First-principles data

Gd on Al's site in In3AlAs4 (P-43m) (an ordered alloy) was studied in DD-RSH-CAM, where its Gd–As nearest-neighbour bond length for charge 0 equals 2.79 Å and its off-center displacement of Gd (charge state 0) equals 0.04 Å.
Ru diffusion along the Σ5 twist grain boundary on the (001) plane of fcc Rh was studied in r²SCAN (remark: this method missed its lab check; may depend on the cell's width), where its Em^[310] (Ru interstitial/interstitialcy) equals 0.57 eV and its Em^[-130] (Ru interstitial/interstitialcy) equals 0.57 eV.
Within HSE06 on r2SCAN geometries, an O atom (bonded to 3 In at 2.01 to 2.03 Å) in amorphous In-Ga oxide (In:Ga = 2:1) (defect-free, quenched sample 6) (remark: such values missed their lab check; a learned potential made the glass) is found to have a C_Q(¹⁷O) of 5.64 MHz.
H elimination from adsorbed cyclo[C(CH3)(SiH2)CHCHCHCH] to cyclo[C(CH3)(SiH)CHCHCHCH]* and H* on the ZrSi2(021) surface terminated by Si (axes c < a < b) was studied in harmonic transition-state theory on r2SCAN+rVV10//rev-vdW-DF2 (remark: the same calculation in rev-vdW-DF2 missed its lab check on barriers; the barrier may be too low, as DFT didn't follow the whole path), where its decadic logarithm of the forward rate coefficient in s⁻¹ at 200 °C equals 7.3, its decadic logarithm of the forward rate coefficient in s⁻¹ at 300 °C equals 8.6, its decadic logarithm of the forward rate coefficient in s⁻¹ at 400 °C equals 9.5 and its base-10 logarithm of the per-site reverse rate constant in s⁻¹ at 300 °C and unit coverages equals 5.9.
Within HISS, interstitial F in amorphous In-Ga oxide (In:Ga = 1:5) (Fermi level at the conduction band minimum, against ½F2) (remark: a learned potential made the glass; not checked against measurements) is found to have a σ(E_f) over sites, q = -1 of 0.21 eV.
Within HISS + one-dimensional multiphonon theory with HSE06 coupling, substitutional Ir on the Ti site in antiferrodistortive strontium titanium oxide (net spin moment: 2 μB for charge +1, 1 μB for charge 0) (remark: depends on the cell's size; may include a distortion of the host itself; from an extrapolated curve; depends on where the coupling is taken; such values missed their lab check badly, and real capture can be far faster) is found to have a hole capture cross section by direct multiphonon emission at 300 K for the defect in charge state 0 of 1.5e-18 cm².
A pair made of substitutional Zn on the Al site and substitutional F on the O site in alpha-aluminium oxide (#167) (most stable geometry for each charge state) was studied in r²SCAN (remark: not checked against measurements), where its relaxation volume of the defect with charge 0 equals 5.8 Å³, its strain derivative of the formation energy in charge state 0 under tensile biaxial strain in the (001) plane equals -161 meV/%, its strain derivative of the defect formation energy for uniaxial stress along [100] (tensile strain positive), charge state 0, minimum over defect orientations equals -77 meV/% and its highest slope of formation energy vs. tensile strain among defect orientations, uniaxial stress along [100], charge 0 equals -43 meV/%.
Within harmonic transition-state theory on rev-vdW-DF2, the reaction AlH(Me-amd)* → AlH* + Me-amd* on Al-terminated NiAl(100) (Me-amd: N,N'-dimethylacetamidinate) (remark: this method missed its lab check on barriers) is found to have a decadic logarithm of the forward rate coefficient in s⁻¹ at 200 °C of 6.7, a decadic logarithm of the forward rate coefficient in s⁻¹ at 300 °C of 8.0, a decadic logarithm of the forward rate coefficient in s⁻¹ at 400 °C of 8.9 and a base-10 logarithm of the per-site reverse rate constant in s⁻¹ at 300 °C and unit coverages of 5.2.
the Zn-doped Σ5 (001) twist grain boundary of fcc Ir (with 1.35 solute atoms per square nanometre) was studied in GGA-PBEsol (remark: the same calculation in r2SCAN missed its lab check), where its energy change on moving the solute from its most stable bulk Ir site to the most stable segregation site (negative if bound) equals -0.35 eV.
The band of the rock of CH3 bonded to two Ru (the higher in wavenumber of 2 such; one mode per cell) at the reacting site after the step AlMe3 → AlMe2* + Me* on Ru(0001) with no preadsorbed species (1.0 nm² supercell) was studied in rev-vdW-DF2 (remark: not checked against measurements; the product may have lower forms), where its IIR per cell (E ⊥ surface) equals 0.2 km/mol.
Within PBE0-D3(BJ)//ωB97X-D3(BJ), the bimolecular gas-phase exchange GeH2Cl2 + SiH4 → GeH3Cl + SiH3Cl (remark: not checked against measurements) is found to have an enthalpy of the singlet transition state relative to the separated reactants at 298 K of 146.4 kJ mol⁻¹.
The recoil ejection of H from the surface of H/Mo(110) at a coverage of 3.6 atoms/nm² (primary knock-on atom H in the topmost position, 3 H–Mo bonds to the slab, directed along the normal toward vacuum, 0.84 nm² cell, 0 K) was studied in r2SCAN molecular dynamics (remark: this method missed its lab check on differences between elements' cohesive energies; from the kinematics of one elastic head-on hit from behind, so not a sputtering threshold), where its lowest helium ion kinetic energy that can impart the threshold recoil equals 5.01 eV, its lowest neon ion kinetic energy that can impart the threshold recoil equals 17.8 eV, its lowest argon ion kinetic energy that can impart the threshold recoil equals 33.5 eV, its lowest krypton ion kinetic energy that can impart the threshold recoil equals 68.5 eV, its lowest xenon ion kinetic energy that can impart the threshold recoil equals 106 eV and its electron beam energy at the knock-on threshold equals 1.48 keV.
The reaction O-H* + (O)2Ti(NMe2)2* → (O)3Ti(NMe2)* + HNMe2 (later ligand exchange; following O-H* + Ti(NMe2)4 → O-Ti(NMe2)3* + HNMe2 and then O-H* + O-Ti(NMe2)3* → (O)2Ti(NMe2)2* + HNMe2; the grafted Ti is bonded to two O of the surface) on hydroxylated anatase TiO2(001), with 4.7 terminal OH per nm² (1.28 nm² cell) was studied in RPBE//r2SCAN+rVV10 (remark: not checked against measurements; other bonds change too; the proton has already passed before the step; the starting fragment isn't quite the equation's), where its energy change of reaction, final state = separated products equals 0.22 eV, its reaction energy with products still adsorbed equals -0.33 eV and its ΔE_des of the gaseous product equals 0.55 eV.
Within r2SCAN + T-matrix and Boltzmann transport, substitutional W on the Ga site in corundum-type gallia (q = +3, n_def = 1 × 10²⁰ cm⁻³, no scattering by free carriers) (remark: this method missed its lab check on dopants that give free carriers; the defect's scattering is probably a little low) is found to have a lattice thermal conductivity perpendicular to the c axis at 300 K of 11.9 W/mK and a κph(300 K) along c of 13.0 W/mK.
free-standing monolayer 1H-WS2 with a vacancy of one W and three of its S neighbours (cut from the upper face) (in a periodic sheet of 77 atoms) was studied in r2SCAN+rVV10 (remark: the defect has reconstructed, with an atom moved to another site), where its total spin magnetic moment equals 0.00 μB, its radius of the widest straight channel through the sheet (to the nuclei) equals 1.71 Å and its largest displacement of an atom as the defect relaxes equals 2.45 Å.
Within LDA on r2SCAN+rVV10 geometries, an unsupported 6-cation-layer (100) slab cleaved from ferroelectric o-ZrO2 (Pca21) (spontaneous polarization along c, 1×2 cell, bare surfaces, 1 Zr replaced by Ce per 51 Å² cell, dopants in the outermost cation plane) (remark: the same calculation in r2SCAN+rVV10 missed its lab check; the doped film is only metastable with the dopants in the middle) is found to have a segregation energy of cerium relative to the middle of the film, negative if favourable of -0.880 eV per Ce.